Si on C's site near the interface of nitrided SiO2 on 4H-SiC(11-20), 5.3 Å into the 4H-SiC from interface 2, at a site bonded to 4 Si
functional: hybrid DFT (HSE06)
remark: one site in one model; this method missed its lab check
vertical level above valence band of 4H-SiC (charge +1 to 0): 0.66 eV
relaxation energy after the vertical transition (charge +1 to 0): 0.41 eV
vertical level above valence band of 4H-SiC (charge 0 to +1): -0.08 eV
relaxation energy after the vertical transition (charge 0 to +1): 0.33 eV
mass-weighted displacement ΔQ between the charge states (+1/0): 0.9 amu^½ Å